- a Si vacancy with 4 N in place of 4 C beside it near the interface of nitrided SiO2 on the polar faces of 4H-SiC, 3.2 Å into the 4H-SiC from interface 1, the Si face, (0001), of 4H-SiC against nitrided SiO2: TASK (remark: one site in one model; shallow levels aren't counted) favoured charge state with the Fermi energy at the 4H-SiC VBM 2 e, equilibrium defect charge with EF aligned to the bottom of the conduction band of 4H-SiC 0.00 e